Computed values

[r2SCAN] hexagonal FrS2Y (space group P6_3/mmc): hole eff. mass (directional harmonic avg.) = 0.751 mₑ
[TASK] tetragonal NbO4Rb3 (space group I4/mmm) (remark: doubtful): hole eff. mass (directional harmonic avg.) = 0.614 mₑ
[r2SCAN] monoclinic ordered AlSb0.6As0.4 (space group Cm): hole eff. mass (directional harmonic avg.) = 0.234 mₑ
[OFR2] rhombohedral Ag7O6Ta (space group R3): hole eff. mass (directional harmonic avg.) = 1.656 mₑ
[optB88-vdW] trigonal Ba2S3Sr (space group P-3m1): hole eff. mass (directional harmonic avg.) = 0.576 mₑ
[PBEsol] tetragonal As4BeCdSi2 (space group I-4): hole eff. mass (directional harmonic avg.) = 0.192 mₑ, G_VRH = 42.46 GPa, Young's modulus (Voigt–Reuss–Hill average) = 106.8 GPa, single-crystal elastic constant C11 = 113.5 GPa, single-crystal elastic constant C12 = 52.38 GPa
[optB86b-vdW] monoclinic Al4As4GaInP2 (space group Cm): hole eff. mass (directional harmonic avg.) = 0.227 mₑ
[r2SCAN+D4] CaGa2SiP4 (space group I-42m): hole eff. mass (directional harmonic avg.) = 0.514 mₑ
[LDA] orthorhombic ordered BaScAgS2Te0.5Se0.5 (space group Amm2) (remark: doubtful): hole eff. mass (directional harmonic avg.) = 0.591 mₑ
[r2SCAN+rVV10] SnGe3SeS2Te (space group Pm): hole eff. mass (directional harmonic avg.) = 0.641 mₑ, Γ-point frequency of the computational cell's topmost phonon branch = 300.7 cm-1, alloy formation enthalpy from the Pm parent compounds SnGe3Se3Te and SnGe3S3Te = 4.089 meV atom⁻¹
[r2SCAN+D3(BJ)] rhombohedral ordered Mg0.5Hg0.5S (space group R-3m): hole eff. mass (directional harmonic avg.) = 1.092 mₑ
[r2SCAN+D3(BJ)] trigonal AlAs3GaIn (space group P3m1): hole eff. mass (directional harmonic avg.) = 0.149 mₑ
[PBEsol] monoclinic ordered In0.25Al0.75As0.5Sb0.25P0.25 (space group Pm): hole eff. mass (directional harmonic avg.) = 0.173 mₑ, G_VRH = 33.50 GPa, Young's modulus (Voigt–Reuss–Hill average) = 85.62 GPa, Hill-averaged Poisson ratio = 0.278, Vickers hardness predicted by an empirical model = 5.058 GPa
[r2SCAN+D4] rhombohedral ClF2Rb (space group R-3m) (remark: doubtful): hole eff. mass (directional harmonic avg.) = 3.797 mₑ
[LDA] monoclinic HfO4Zn2 (space group C2/m): hole eff. mass (directional harmonic avg.) = 1.259 mₑ
[PBEsol] PbSn4SeTe4 (space group I4mm) (remark: doubtful: the gap is so narrow that the bands may be inverted): hole eff. mass (directional harmonic avg.) = 0.120 mₑ
[r2SCAN] rhombohedral O3ReZn (space group R-3) (remark: doubtful): hole eff. mass (directional harmonic avg.) = 1.288 mₑ
[LDA] rhombohedral I6Na2Pt (space group R-3): hole eff. mass (directional harmonic avg.) = 0.605 mₑ
[LMBJ] trigonal MgO8S2Sr (space group P-3m1) (remark: doubtful): hole eff. mass (directional harmonic avg.) = 3.211 mₑ
[r2SCAN] monoclinic In2S2Se (space group Cc): hole eff. mass (directional harmonic avg.) = 0.717 mₑ
[PBEsol] orthorhombic ordered Mg0.5Hg0.5S0.25Te0.75 (space group Pmm2): hole eff. mass (directional harmonic avg.) = 0.150 mₑ, G_VRH = 13.24 GPa, Young's modulus (Voigt–Reuss–Hill average) = 35.89 GPa, Hill-averaged Poisson ratio = 0.355, longitudinal wave velocity of the polycrystalline aggregate = 3.203 km/s
[AM05] tetragonal Br4Cs5H (space group I4/m) (remark: doubtful): hole eff. mass (directional harmonic avg.) = 3.440 mₑ
[PBEsol] tetragonal MoSe4Sr (space group I4_1/a) (remark: doubtful: the gap is so narrow that the bands may be inverted): hole eff. mass (directional harmonic avg.) = 0.818 mₑ
[PBEsol] monoclinic K4OPd2S5 (space group Cm): hole eff. mass (directional harmonic avg.) = 2.053 mₑ, G_VRH = 11.38 GPa, Young's modulus (Voigt–Reuss–Hill average) = 30.92 GPa, Γ-point frequency of the computational cell's topmost phonon branch = 362.3 cm-1, alloy formation enthalpy from the C2/m parent compounds K2PdO3 and K2PdS3 = 32.81 meV atom⁻¹, Hill-averaged Poisson ratio = 0.359